When Ba3Sr3BiSb2Cl3 (Cm, monoclinic) is calculated with HISS, the hole mass (harmonic mean over directions) is 0.621 m_e, the highest zone-centre vibration of the computed cell is 137.4 cm⁻¹ and the energy of mixing from BaSrSbCl and BaSrBiCl in the R3m structure is -0.516 meV/atom.

When Te2SeO7 (Pmn21, orthorhombic) is calculated with PBEsol+D3, the hole mass (harmonic mean over directions) is 1.499 m_e.

When ZrGe3O8 (P2, monoclinic) is calculated with DFT-LDA (remark: doubtful), the hole mass (harmonic mean over directions) is 2.253 m_e.

When NaCuCd4In2S8 (Amm2, orthorhombic) is calculated with DFT (PBEsol), the hole mass (harmonic mean over directions) is 0.337 m_e, the median energy of the optical transitions is 4.823 eV and the energy of mixing from NaCd2InS4 and CuCd2InS4 in the Fmm2 structure is 14.52 meV/atom.